Simulation summary

| Formula | Space group | Case | Theory | Result | experiment |
|---|---|---|---|---|---|
| TiN (titanium mononitride) | - | - | PET-OMAD-S (machine-learned potential) | longitudinal acoustic velocity (polycrystalline average) 9.546 km s⁻¹; polycrystalline transverse sound velocity 5.481 km s⁻¹; elastic Debye temperature θD 862.5 K | longitudinal speed of sound = 9.4 km/s (Brillouin scattering), transverse speed of sound = 5.72 km/s (Brillouin scattering), Debye temperature = 636 K (rock-salt (B1)) |
| tetragonal CdSnO2 | P4/nmm | - | PBE+D3(BJ) | theoretical density 6.729 g cm⁻³; mean NN distance 2.241 Å; unit-cell parameter a 4.053 Å; unit cell dimension c 7.904 Å; mean distance d_avg of the 4 nearest atoms from the Cd site 2.224 Å | - |
| HfTi3O8 | Cmmm | -0.5% biaxial strain in the (001) plane | GFN1-xTB (tight binding) | calculated direct gap Eg,dir 1.462 eV | - |
| tetragonal MnFeNi6 | P4/mmm | - | GGA-PBEsol | heat of formation -0.10 eV atom⁻¹ | - |
| fluorite-type Al2Cu | Fm-3m | +3% biaxial (001) strain at constant perpendicular cell length | PET-OMat-S (machine-learned potential) | E_strained − E_unstrained 17.15 meV atom⁻¹; average in-plane stress (tensile positive) 5.325 GPa | - |
| monoclinic ordered Mg0.5Zn0.5Se | Cm | - | MACE-MPA-0 (machine-learned potential) | polycrystalline shear modulus in the Voigt-Reuss-Hill approximation 19.68 GPa; Young's modulus E in the Hill approximation 52.13 GPa; Hill-averaged Poisson ratio 0.324; longitudinal acoustic velocity (polycrystalline average) 4.335 km s⁻¹; polycrystalline transverse sound velocity 2.210 km s⁻¹; elastic Debye temperature θD 250.4 K | - |
| α-germanium monotelluride | R3m | (0001)-plane biaxial strain: -2.4% | LDA | lowest q = 0 optical phonon frequency ν_opt (minus sign if imaginary) 108.3 cm^-1 | - |
| spinel CuRh2Se4 | - | at 10 gigapascals | GGA-PBEsol | density of states within about 0.4 eV of the Fermi energy 0.408 states/eV per atom | - |
| trigonal ordered Sn0.5Si0.5C | P3m1 | (0001)-plane biaxial strain: -2.25% | GW (G0W0 from PBE) | calculated Eg 2.12 eV | - |
| tetragonal ordered In0.5Al0.5Sb | P-4m2 | +1.6% uniaxial deformation along [001] | r²SCAN | mh* (harmonic average over directions) 0.118 m_e; E_strained − E_unstrained 1.272 meV atom⁻¹; uniaxial stress (tension positive) 0.808 GPa | - |
| rhombohedral ZnAl | R-3m | +3% biaxial (0001) strain at constant perpendicular cell length | GGA-PBE | mean NN distance 2.805 Å; shortest center-to-vertex distance in the Zn coordination polyhedron 2.805 Å; distance from Zn to its farthest first-shell neighbor 2.958 Å | - |
| monoclinic TaNb5Sb6 | Cm | - | PET-MAD-S 1.6 (machine-learned potential) | polycrystalline shear modulus in the Voigt-Reuss-Hill approximation 50.36 GPa; Young's modulus E in the Hill approximation 131.8 GPa; Hill-averaged Poisson ratio 0.308; longitudinal acoustic velocity (polycrystalline average) 4.516 km s⁻¹; polycrystalline transverse sound velocity 2.378 km s⁻¹; elastic Debye temperature θD 285.2 K | - |
| PtNi2GaAl2 | Cmmm | - | PET-OMat-S (machine-learned potential) | polycrystalline shear modulus in the Voigt-Reuss-Hill approximation 44.08 GPa; Young's modulus E in the Hill approximation 121.2 GPa | - |
| hexagonal ordered W0.5Mo0.5SSe | P-6m2 | at 4 gigapascals | PBE+D3(BJ) | unit-cell parameter a 3.177 Å; unit cell dimension c 11.97 Å; theoretical density 7.964 g cm⁻³; mean NN distance 2.456 Å; shortest center-to-vertex distance in the Se coordination polyhedron 2.512 Å; distance from Se to its farthest first-shell neighbor 2.512 Å | - |
| cubic CsKAgAuCl6 | F-43m | - | PET-OMAD-S (machine-learned potential) | volume 25.8 A^3/atom | - |
| cubic MnPtP | F-43m | - | PET-OMat-S (machine-learned potential) | heat of formation -0.28 eV atom⁻¹ | - |